We ran PET-OMat-S (machine-learned potential) on orthorhombic Fe2MnSi3 (space group Cmmm, orthorhombic) (in the MnFe2Ge3 lattice) and found that its bulk modulus is 112 GPa.